Simulation summary

compound	case	theory	shortest Mo-Ir distance [Å]	Bader charge of the Mo solute [e]	expansion normal to the boundary, relative to the clean one [Å]
Mo in the Σ = 5 (310) symmetric tilt boundary of fcc Ir, tilt axis [001]	substituting for Ir, 4.28 solute atoms per nm²	r²SCAN	2.62	1.26	0.01